## antipolar orthorhombic (Pbca) ZrO2 with Lu on 12.5% of the cation sites and Ta on 12.5% of the cation sites, stress-free, one quasi-random Zr24Lu4Ta4O64 cell
PBEsol results
remark: not checked against measurements
total energy relative to the ferroelectric orthorhombic phase (Pca21): -11.7 meV per formula unit

## gas-phase dissociative ionization e⁻ + 4-CF3C6H4NH2 → C7H6F2N (SMILES Nc1ccc([C](F)F)cc1) + F⁺ + 2 e⁻, parent molecule: 4-(trifluoromethyl)aniline
B2GP-PLYP-D3(BJ)//ωB97X-D3(BJ) results
remark: this method's mean absolute error is over its lab check's limit; spin-contaminated
reaction threshold energy from thermochemistry at 0 K: 22.50 eV

## Cl/Ge(111) at a coverage of one Cl on every top-layer Ge atom, etch step (*Ge)3GeCl + HF(g) → (*Ge)3GeF + HCl(g) (HF replacing Cl), 1.25 nm² slab model
HSE06-D3(BJ)//r2SCAN+rVV10 with a ωB97M-V cluster correction results
remark: not checked against measurements
reactant adsorption energy (negative if bound): -0.12 eV
E_rxn (non-interacting products minus non-interacting reactants): 0.40 eV
E(adsorbed products) − E(separated reactants): 0.18 eV
energy required to desorb the volatile reaction product: 0.22 eV

## amorphous HfO2 capacitor with TiN(001) electrodes, O atom (bonded to 1 Al at 1.86 Å and 2 Hf at 2.02 to 2.14 Å; bonded to the added Al; 2.1 Å into the amorphous HfO2 from the electrode's outer plane) at Al on Ti's site (0.3 Å outside the electrode's outer plane) in a stack
PBEsol ΔSCF on r2SCAN geometries results
remark: atoms' shifts narrowly missed their lab check; one small model of the interface; the stack has a lower, rebuilt form; the oxide's binding energies are probably too high
O 1s XPS peak position in binding energy (E_F = 0, calibrated to one measured peak): 531.09 eV

## surface reaction RhF2_ads → RhF_ads + F_ads on RhAl(110), Al/Rh termination
optB88-vdW//rev-vdW-DF2 results
remark: this method puts whole depositions too far uphill
energy change of the surface reaction, each species adsorbed on its own: 0.19 eV

## O vacancy decorated with 2 F atoms near the amorphous SiO2/amorphous InGaZnO4 interface, distance from interface 1 into the amorphous InGaZnO4: 2.2 Å
HSE06 results
remark: one site in one model
total spin moment in charge state 0: 0.00 Bohr magnetons

## gaseous MoCl2(OH)⁺, cation of: dichloro(hydroxo)molybdenum
ωB97M-V//ωB97X-D3(BJ) results
GS spin multiplicity: 3

## calcium–tantalum neutral-atom pair in isolation, collision treated classically, repulsive wall only, lowest state found, as a function of relative translational energy
scalar-relativistic PBE0 results
remark: not checked against measurements
momentum-transfer cross section at 100 eV: 4.24 Å²
momentum-transfer cross section at 300 eV: 2.63 Å²
momentum-transfer cross section at 1000 eV: 1.44 Å²
momentum-transfer cross section at 3000 eV: 0.754 Å²

## oxidation of the Si-Si bond in the silicon cluster model SiH(SiH3)2-SiH3 by Cl2 in aqueous solution, concerted oxidation with 3 additional explicit waters, etchant concentration 1 mol L⁻¹
LC-ωPBE-D3(BJ)/SMD//B3LYP-D4 results
remark: this method missed its lab check; the change with temperature is unreliable
decadic logarithm of the Eyring–Polanyi rate per bond in s⁻¹ at 80 °C with etchant at 1 mol dm⁻³: -5.1

## amorphous InGaZnO_x (In/Ga/Zn molar ratio 5/1/6), O atom (bonded to 2 In, 1 Ga and 1 Zn at 1.93 to 2.35 Å), defect-free quenched configuration #1
r2SCAN results
remark: such values missed their lab check; a learned potential made the glass
¹⁷O QCC (C_Q): 3.36 MHz
EFG tensor asymmetry: 0.40

## HfZrO4 (Pc), Ga on Hf's site, net spin 1 μB at charge 0 and 0 μB at charge -1
DD-r2SCAN results
remark: the same atoms are lower as another defect
(0/-1) level relative to the valence band maximum: 1.31 eV
(0/-1) level's depth below the conduction band minimum: 5.03 eV

## vacancy-compensated Sc-doped Pca2₁ Hf0.5Zr0.5O2, Sc on 12.5% of cation sites and vacancies on 3.12% of O sites, one Hf14Zr14Sc4O62 quasi-random supercell as a single-domain (001) film, equibiaxial strain of -2%, Voigt axes set with 1 on the long axis and 3 on the polarization vector counted from the fluorite structure
r2SCAN results
remark: not checked against measurements; the polar phase is strongly distorted; functionals disagree widely
e33: 1.27 C/m²

## MgO in the rock-salt structure with Be occupying 4 of the 16 Mg sites in the cell, single SQS, (001) film under -1% biaxial strain, space group P1, pseudocubic axes a ≤ b
r2SCAN+rVV10 results
remark: this method missed its lab check; r2SCAN+rVV10 missed a lab check of how strain shifts anatase's soft mode
soft-mode frequency along the a axis: 399 cm^-1
frequency of the soft mode polarized along b: 406 cm^-1
soft-mode frequency ω_s in the c direction: 409 cm^-1
soft-mode fraction of the ionic dielectric constant along a: 0.08
soft-mode share of the b-axis lattice permittivity: 0.07
fractional soft-mode contribution to ε_ion along c: 0.08

## amorphous HfO2 surface bearing 6.7 OH groups per nm², dimethylbis(methylcyclopentadienyl)hafnium adsorbed on a full inhibitor layer of butanethiol (bound by BuSH + OH* → C4H9S* + H2O; 3.3 per nm²), at a gas pressure of 10 Pa, in a 1.19 nm² simulation cell
transition-state theory on ωB97M-V//r2SCAN+rVV10 results
remark: not checked against measurements; one patch of a glass that a learned potential made; with estimated vibrations
base-10 logarithm of the equilibrium fractional coverage of the intact adsorbate at 250 °C, without reactions: -6.1

## surface reaction SiCl2N(CH3)2_ads → SiClN(CH3)2_ads + Cl_ads on CoSi(100), Co/Si termination
rev-vdW-DF2 results
remark: not checked against measurements
energy change of the surface reaction, each species adsorbed on its own: 0.26 eV

## single O atom adsorbed on a suspended h-BN monolayer
HSE06 results
remark: not checked against measurements
binding energy of the free neutral atom to the sheet (positive if bound): 1.38 eV

## gaseous Mo(iPrCp)H, name: hydrido(isopropylcyclopentadienyl)molybdenum
ωB97X-D3(BJ) results
remark: a ground state's spin is unsure
Hirshfeld charge q(Mo): 0.37 e
Hirshfeld charge on the isopropylcyclopentadienyl ligand: -0.13 e
q_Hirshfeld(terminal H on central Mo): -0.24 e
Hirshfeld spin density on Mo: 1.78
Hirshfeld spin population on the isopropylcyclopentadienyl ligand: 0.19
Hirshfeld spin population of the monatomic H ligand on the central Mo: 0.03

## homogeneous gas-phase silylation step TaF5 + SiH2Cl2 → Ta(SiHCl2)F4 + HF
PW6B95-D3(BJ)//ωB97X-D3(BJ) results
remark: not checked against measurements
enthalpy change from reactants to products at 298 K: 171.6 kJ mol⁻¹

## gas-phase dissociation TiCl(OMe)3 → Ti(OMe)3 + Cl
PBE0-D3(BJ)//ωB97X-D3(BJ) results
remark: not checked against measurements
0 K bond dissociation energy: 4.25 eV

## the gas-phase dissociative electron attachment e⁻ + SiH3(OH) → SiH2(OH) + H⁻
PBE0-D3(BJ)//ωB97X-D3(BJ) results
remark: not checked against measurements
reaction threshold energy from thermochemistry at 0 K: 3.14 eV

## TiO2 (anatase, 12 f.u.) with 2 of the Ti sites occupied by Bi and 1 of the O sites vacant, most stable configuration found, fully relaxed cell, P1 symmetry, ideal anatase axes with a ≤ b
PBEsol on r2SCAN+rVV10 geometries results
remark: not checked against measurements; the anatase cell is partly reconstructed
mean Bi Born charge Z* parallel to a: 4.34 e
mean Born charge of bismuth in the b direction: 4.53 e
Born effective charge along c averaged over all Bi ions: 4.95 e
mean Ti Born charge Z* parallel to a: 5.66 e
mean Born charge of titanium in the b direction: 5.86 e
Born effective charge along c averaged over all Ti ions: 5.18 e

## amorphous InGaZnO_x (In/Ga/Zn molar ratio 2/2/1), In atom (bonded to 6 O at 2.06 to 2.45 Å) (the lower in coupling of 2 such), defect-free quenched configuration #6
LAK on r2SCAN geometries results
remark: such values missed their lab check, which had only other elements; a learned potential made the glass
¹¹⁵In quadrupole coupling C_Q (eQV_zz/h): -196 MHz

## the gas-phase ligand exchange RhCp(CO)2 + AlH3 → RhH(CO)2 + AlH2Cp
PW6B95-D3(BJ)//ωB97X-D3(BJ) results
remark: not checked against measurements; the saddle lies below the separated products; part of the path wasn't followed, so the barrier may be higher
activation enthalpy at 298 K relative to the separated reactants on the singlet surface: 1.1 kJ mol⁻¹

## interstitial oxygen in amorphous InGaZnO4 quenched at 3 K/ps, site forming a peroxide in charge state 0, one O bonded to Ga (2.02 Å) and In (2.22 Å), the other to two In (2.16 and 2.24 Å), Fermi level at the CBM, relative to ½O2
DD-PBE0 results
remark: a learned potential made the glass; not checked against measurements, and a related check on crystals missed; a single hole may be bound too weakly; one site in one model
energy of formation for charge state -1: 0.11 eV

## gaseous HfCl3Br⁻, doublet, anion of: bromotrichlorohafnium
ωB97X-D3(BJ) results
central atom–ligand distance d(Hf–Cl): 2.412 Å
distance between Hf and Br: 2.570 Å
smallest angle subtended at hafnium by its bromine and chlorine neighbours: 96 °
largest ∠Br–Hf–Cl: 140 °
smallest chlorine–hafnium–chlorine angle: 97 °
widest Cl–Hf–Cl angle: 140 °

## CH3C(CH3)C(CH3)CH3(ads) → CH3C(CH2)C(CH3)CH3(ads) + H(ads) on the Ru(0001) surface
optB88-vdW//rev-vdW-DF2 results
remark: not checked against measurements
energy change of the surface reaction, each species adsorbed on its own: -0.53 eV

## amorphous In-Zn oxide (In:Zn = 1:2), In atom (bonded to 5 O and 1 H; to 5 O without the defect; 2.12 Å from the defect) at an O vacancy holding one H (charge +1; as H on metal; the missing O was bonded to 2 In and 2 Zn; nearest metals Zn at 2.0 Å, Zn at 2.1 Å, In at 2.1 Å, In at 2.4 Å and Zn at 3.4 Å)
r2SCAN results
remark: such values missed their lab check, which had only other elements; a learned potential made the glass; the sign means little, as η is near 1
¹¹⁵In quadrupole coupling C_Q (eQV_zz/h): -194 MHz
EFG tensor asymmetry: 0.96

## polar Pca2₁ phase of ZrO2 with 6.25 cat.% Ti, Zr30Ti2O64 SQS (one configuration), (111) film strained biaxially by +2%, collective polarization reversal with role reversal of polar and spacer layers
PBEsol results
remark: the same calculation in r2SCAN+rVV10 missed its lab check; real films switch at far lower fields
intrinsic switching field from the maximum slope of the energy path, forward: 6.4 MV/cm
intrinsic coercive field from max. dE/dP along the path, backward switching: 6.5 MV/cm

## the first intermediate in the aqueous cleavage of the Si-N bond of Si(NH2)3-NHSiH3 (a cluster model of silicon nitride) by F⁻ with NH4⁺, 3 further explicit waters, etchant at 1 mol/L, its parts already together, associative path; at this point: adduct
ωB97M-V/SMD//B3LYP-D4 results
Si-N WBO (bond to leaving group): 0.73
intrinsic atomic orbital partial charge on the central silicon atom: 1.73 e
q_IAO(leaving N): -1.18 e
WBI of the newly formed Si–F bond: 0.37

## Ir3/Cu(100), unreacted adsorbed state
RPBE results
remark: the same calculation in r2SCAN+rVV10 missed its lab check; rests on an intact structure that is metastable against reacting with the surface
energy of the heaped or upright form less the flat-lying form: 1.42 eV

## intermediate in the aqueous cleavage of the Si-O bond of Si(OH)2F-OSiH3 (a cluster model of SiO2) by water (helped by NH3), 3 further explicit waters, etchant at 1 mol/L, associative path; at this point: adduct
ωB97M-V/SMD//B3LYP-D4 results
Si-O WBO (bond to leaving group): 0.56
intrinsic atomic orbital partial charge on the central silicon atom: 1.90 e
q_IAO(leaving O): -1.05 e

## Hf(OEt)4 adsorbed on dried amorphous SiO2, with strained, exposed Si and 1.4 free OH per nm², not dissociated, surface concentration 0.34E14 cm-2
RPBE-D3//r2SCAN+rVV10 results
remark: the same calculation in r2SCAN+rVV10 missed its lab check; one small patch, and a learned potential made the glass; counts from the monomer, though the vapour can be largely dimers; the surface is metastable, as it has a lower form; at best metastable, as a reacted form is lower in r2SCAN+rVV10
binding energy to the surface (negative if bound): -2.75 eV